Simulation summary

- a free-standing (110) film of 3 cation layers cut from rock salt (Fm-3m) AlN, bare: HSE06 on r²SCAN+rVV10 geometries (remark: not checked against measurements) energy of the crystal that it was cut from relative to the bulk wurtzite (P63mc) phase 313.3 meV per cation